compound & space group & case & method & remark & formation energy E_f [eV] \\
\hline
CsLaSTe & R3m & Vac_Cs× defect, 28-site supercell, all Δμ = 0 relative to the elemental phases & vdW-DF-C09 & doubtful: it includes the strain energy of another functional's geometry & 3.48 \\
SrMg₂Ti₂O₇ & Imm2 & Srᵢ× defect, 24-site supercell, all Δμ = 0 relative to the elemental phases & r²SCAN+D3(BJ) & doubtful: it includes the strain energy of another functional's geometry & 3.76 \\
Al₆N₅P & P31m & N_Al× defect (site 2 of 3), 36-site supercell, all Δμ = 0 relative to the elemental phases & PBEsol & - & 9.19 \\
Cd4HgZnTe6 & Cm & neutral Zn-on-Te antisite (site 5 of 6), 36-atom cell, from the pure elements & r2SCAN & - & 2.75 \\
PdAu₃Al & C2/m & Nᵢ× defect, 30-site supercell, all Δμ = 0 relative to the elemental phases & MACE-MPA-0 (machine-learned potential) & - & 1.32 \\
BaMgZn₂Al₂ & P3̄m1 & Vac_Mg× defect, 24-site supercell, all Δμ = 0 relative to the elemental phases & AM05 & doubtful: it includes the strain energy of another functional's geometry & 1.23 \\
La₃ScO & Pm3̄m & Hᵢ× defect, 35-site supercell, all Δμ = 0 relative to the elemental phases & LDA & doubtful: it includes the strain energy of another functional's geometry & -0.90 \\
Si4Ge3Sn & Amm2 & neutral Si vacancy (next to 2 Ge, 1 Si and 1 Sn), 32-atom cell, from the pure elements & optB86b-vdW & doubtful: it includes the strain energy of another functional's geometry & 0.63 \\
Pd₅HgP & P4/mmm & Vac_Hg× defect, 28-site supercell, all Δμ = 0 relative to the elemental phases & optB88-vdW & doubtful: it includes the strain energy of another functional's geometry & 1.79 \\
GdAlO3 & R-3c & neutral Gd-on-Al antisite, 40-atom cell, from the pure elements & r2SCAN & - & 3.40 \\
MgYSn₂ & P4/mmm & Vac_Mg× defect, 32-site supercell, all Δμ = 0 relative to the elemental phases & r²SCAN+SOC & - & 0.53 \\
MoFePt14 & P4/mmm & neutral Pt vacancy (site 4 of 5), 32-atom cell, from the pure elements & PET-OMat-S (machine-learned potential) & - & 1.21 \\
La2Cu2GeSn & P-6m2 & neutral La vacancy, 24-atom cell, from the pure elements & r2SCAN & - & 4.37 \\
In₃GaAl₃As₇ & Imm2 & Vac_As× defect (site 6 of 7), 28-site supercell, all Δμ = 0 relative to the elemental phases & optB88-vdW & doubtful: it includes the strain energy of another functional's geometry & 2.36 \\
Mg₂CdZn₄O₇ & R3m & Vac_O× defect (site 2 of 7), 42-site supercell, all Δμ = 0 relative to the elemental phases & r²SCAN+D3(BJ)-ATM & - & 4.22 \\
In₂GaAl₅N₈ & Cm & Gaᵢ× defect, 32-site supercell, all Δμ = 0 relative to the elemental phases & PBEsol & - & 7.11 \\